Computed values

AgTlSnClF₅ (space group P1, #1)
functional: optB88-vdW
computed energy band gap: 2.7 eV

ZrAuIn (space group F-43m), on the lattice of TiAuIn
functional: r²SCAN
computed energy band gap: 0.6 eV

RhPt₂Al₂ (space group C2/m, #12)
functional: r2SCAN+rVV10
computed energy band gap: 0.0 eV

BaZnOSe (space group P3m1)
functional: r2SCAN+rVV10
computed energy band gap: 2.4 eV

AlSnGe₂C₃N (space group Pm, #6)
functional: HISS
computed energy band gap: 2.7 eV

CsRbZnTe (space group I4̄m2, #119)
functional: GGA-PBEsol
computed energy band gap: 1.7 eV

Mg₄Cd₂TeSe₅ (space group P1, #1), +1% uniaxial strain along [001]
functional: rVV10
computed energy band gap: 1.5 eV

Zr₂Pd₃Si (space group R3̄m, #166)
functional: HSE
computed energy band gap: 0.0 eV

ordered GaP₀.₄As₀.₂Sb₀.₄ (space group I4̄m2, #119)
functional: SCAN0
computed energy band gap: 1.7 eV

Cd₄Zn₃S₆Se (space group R3m, #160), +1% biaxial strain in the (0001) plane
functional: HSE
computed energy band gap: 1.7 eV

K₂HfCl₂I₄ (space group C2/m, #12), -1.2% uniaxial strain along [001]
functional: GW (G0W0@r2SCAN)
computed energy band gap: 4.3 eV

CaCuTeF (space group P4/nmm, #129), +1.5% biaxial strain in the (001) plane
functional: r2SCANh
computed energy band gap: 2.8 eV

La2InSi (space group Fm-3m), on the lattice of La2InGa
functional: N12-SX
computed energy band gap: 0.0 eV

InSnSb₂ (space group Cmmm, #65)
functional: HSE
computed energy band gap: 0.0 eV

Na₂GeTeO₆ (space group R3̄, #148), on the lattice of Na2TiTeO6
functional: CAM-B3LYP+SOC
computed energy band gap: 4.9 eV

rock-salt titanium nitride, -1.2% biaxial strain in the (111) plane
functional: HSE
computed energy band gap: 0.0 eV
expt.: unstrained TiN (rock-salt (B1), Fm-3m): band gap = 0 eV (a metal, no gap)

KScO2 (space group P63/mmc)
functional: HISS+SOC
computed energy band gap: 6.3 eV

BeZnGeTe₄ (space group I4̄, #82)
functional: WC
computed energy band gap: 0.0 eV

ordered Ga₀.₅Al₀.₅BN₂ (space group Pm, #6), +3% biaxial strain in the (010) plane, other dimensions held
functional: HSE
computed energy band gap: 4.9 eV

HfPdCuIn (space group F4̄3m, #216)
functional: HSE03
computed energy band gap: 0.0 eV

CsScO₂ (space group P4/nmm, #129)
functional: HSE
computed energy band gap: 5.1 eV

AlScIrPt (space group F4̄3m, #216), on the lattice of MgScIrPt
functional: HSE
computed energy band gap: 0.0 eV

ordered Ba₀.₇₅Sr₀.₂₅CuSb (space group C2/m, #12)
functional: r²SCAN
computed energy band gap: 0.0 eV

CaMgAsH (space group P4/nmm, #129)
functional: TPSSh
computed energy band gap: 1.3 eV

TiHg (space group P4/nmm, #129)
functional: r2SCAN+D3(BJ)-ATM
computed energy band gap: 0.0 eV

KAgCaSeS (space group P1̄, #2)
functional: DD-r2SCANH
computed energy band gap: 4.3 eV

Ba₃PbZr₂O₉ (space group P3̄m1, #164)
functional: HSE
computed energy band gap: 4.6 eV

TiVGe (space group P6̄2m, #189)
functional: HSE
computed energy band gap: 0.0 eV

HgMn₃STe₃ (space group Amm2, #38), on the lattice of HgZn3STe3
functional: AM05
computed energy band gap: 0.0 eV

ScIr₃ (space group Pm3̄m, #221), on the lattice of VIr3
functional: HSE12
computed energy band gap: 0.0 eV

Ba₂SrIn₂AsP₃ (space group Cm, #8)
functional: HSE
computed energy band gap: 0.9 eV

ZrCu2Al (space group P63/mmc)
functional: HSE
computed energy band gap: 0.0 eV